Relaxed structures from a DFT study of acetylacetone (enol) adsorbed on chlorinated α-Al2O3(0001), with 5.1 terminal Cl and 5.1 bridging OH per nm²

They can include metastable forms and reference structures, such as a clean host or a free molecule. Learned potentials proposed many of the starting structures, and made any amorphous part.

A slab (Al56C5Cl14H22O86), relaxed in r2SCAN+rVV10 with the first 49 atoms held:
183
Lattice="12.5758 0 0 -6.2879 10.891 0 0 0 33" pbc="T T F"
Cl 7.958 1.451 5
Cl 3.473 2.996 5
Cl -1.035 4.543 5
Cl 7.07 6.114 5
Cl 2.557 7.667 5
Cl -1.926 9.218 5
Cl 6.163 10.778 5.001
H 1.761 1.189 6.833
H 9.84 2.751 6.829
H 5.354 4.301 6.833
H 0.86 5.86 6.831
H -3.632 7.416 6.831
H 4.453 8.972 6.831
H -0.038 10.528 6.832
Al 7.937 1.525 7.087
Al 3.446 3.079 7.087
Al -1.046 4.635 7.087
Al 7.04 6.192 7.087
Al 2.547 7.748 7.087
Al -1.944 9.303 7.087
Al 6.141 10.86 7.087
O 1.212 1.088 7.631
O 9.296 2.645 7.631
O 4.805 4.2 7.631
O 0.312 5.756 7.629
O -4.177 7.312 7.631
O 3.905 8.868 7.629
O -0.585 10.424 7.63
O 10.987 0.624 7.8
O 3.785 1.535 7.829
O 6.496 2.179 7.801
O -0.706 3.09 7.828
O 2.005 3.735 7.8
O 7.378 4.646 7.828
O -2.487 5.291 7.801
O 2.886 6.202 7.827
O 5.598 6.847 7.8
O -1.605 7.758 7.828
O 1.106 8.403 7.801
O 6.479 9.314 7.828
O -3.385 9.959 7.801
O 1.988 10.87 7.827
Al 5.338 1.126 8.641
Al 0.847 2.682 8.64
Al 8.931 4.238 8.641
Al 4.44 5.794 8.639
Al -0.051 7.349 8.64
Al -4.543 8.906 8.641
Al 3.542 10.462 8.64
Al 2.733 0.52 8.987
Al 10.82 2.076 8.988
Al 6.327 3.631 8.985
Al 1.836 5.188 8.985
Al -2.655 6.745 8.987
Al 5.429 8.3 8.984
Al 0.938 9.855 8.987
O 4.304 0.08 9.883
O 6.744 0.544 9.91
O 9.609 0.966 9.921
O -0.182 1.634 9.886
O 2.255 2.1 9.914
O 5.117 2.517 9.925
O 7.901 3.19 9.879
O 10.342 3.661 9.919
O 0.627 4.076 9.923
O 3.41 4.743 9.876
O 5.85 5.21 9.906
O 8.713 5.628 9.922
O -1.085 6.304 9.884
O 1.354 6.77 9.911
O 4.22 7.188 9.913
O 7.004 7.86 9.875
O -3.132 8.33 9.915
O -0.275 8.741 9.927
O 2.511 9.413 9.879
O 4.949 9.883 9.91
O -4.761 10.303 9.924
Al 8.069 1.558 10.729
Al 3.579 3.113 10.735
Al -0.907 4.674 10.741
Al 7.172 6.229 10.729
Al 2.684 7.78 10.732
Al -1.812 9.344 10.741
Al 6.276 10.889 10.742
Al 5.401 1.027 11.247
Al 0.915 2.578 11.248
Al 9.003 4.147 11.246
Al 4.514 5.694 11.235
Al 0.012 7.26 11.246
Al -4.474 8.81 11.249
Al 3.615 10.362 11.246
O 2.977 6.295 12.039
O 5.831 6.702 12.046
O 6.565 9.421 12.047
O 8.362 0.064 12.056
O 11.224 0.495 12.067
O 1.095 0.96 12.13
O 3.864 1.619 12.076
O 6.731 2.041 12.066
O 9.174 2.515 12.102
O -0.623 3.188 12.064
O 2.24 3.595 12.064
O 4.684 4.064 12.098
O 7.466 4.734 12.065
O -2.251 5.165 12.093
O 0.186 5.628 12.099
O 8.281 7.165 12.076
O -1.533 7.845 12.077
O 1.342 8.27 12.072
O 3.793 8.729 12.101
O -3.16 9.821 12.09
O -0.713 10.282 12.094
Al 10.745 2.074 12.996
Al 6.254 3.629 13.001
Al 1.771 5.182 12.975
Al -2.755 6.753 13.01
Al 5.382 8.287 13.005
Al 0.854 9.841 13.003
Al 2.66 0.507 13.055
Al 8.141 1.46 13.32
Al 3.645 3.022 13.332
Al -0.844 4.597 13.344
Al 7.241 6.144 13.325
Al 2.776 7.689 13.326
Al -1.771 9.242 13.339
Al -6.234 10.796 13.343
O 0.713 4.176 14.144
O 1.612 6.625 14.142
O 6.989 0.407 14.167
O 9.688 1.06 14.152
O 2.492 1.988 14.222
O 5.197 2.616 14.158
O -1.995 3.537 14.198
O 6.094 5.09 14.193
O 8.795 5.724 14.177
O 4.312 7.27 14.166
O 6.882 7.758 14.204
O -2.948 8.197 14.217
O -0.219 8.832 14.159
O 5.171 9.755 14.172
O -4.707 10.404 14.217
O 7.763 3.05 14.332
O 3.282 4.621 14.31
O -2.099 10.846 14.337
O -0.324 1.509 14.358
O -1.154 6.178 14.437
O 2.388 9.262 14.372
Al 5.544 1.062 14.857
Al 1.025 2.636 14.879
Al 9.117 4.165 14.88
Al 4.642 5.726 14.901
Al 0.218 7.314 14.885
Al 3.734 10.402 14.887
H 11.691 1.408 15.148
H 7.238 2.927 15.144
H 2.747 4.525 15.117
H 6.392 7.664 15.052
Al -4.369 8.897 15.054
H -1.723 6.077 15.22
H 1.902 9.078 15.204
H -2.542 10.583 15.191
H -2.446 8.006 16.301
O -3.023 9.585 16.378
O -2.21 7.191 16.819
Cl 0.827 7.733 16.886
Cl 7.022 8.369 16.869
Cl 5.709 1.185 16.959
Cl 0.872 2.82 16.978
Cl 8.982 4.069 16.983
Cl 4.417 5.581 16.986
Cl 3.761 10.566 16.982
H 2.954 0.986 17.536
C -3.01 9.781 17.664
C -2.172 7.521 18.093
H 1.619 0.036 18.168
C 2.71 0.148 18.184
C -2.529 8.788 18.52
H -0.858 5.959 18.62
H -2.547 5.668 18.995
C -1.766 6.433 18.999
H 3.028 0.355 19.204
H -2.494 8.993 19.579
H -1.611 6.795 20.011
